Calculated properties

Calculations on CaRuAl4Si2 (P4/mmm) with DFT-r2SCAN yield a field gradient Vzz (Ca) of 1.45 ×10²¹ V/m², a field gradient's asymmetry (Ca) of 0.00, a quadrupole coupling size (Ca) of 1.43 MHz, a highest NQR line (Ca) of 0.306 MHz, a field gradient Vzz (Ru) of -6.08 ×10²¹ V/m² and a field gradient's asymmetry (Ru) of 0.00.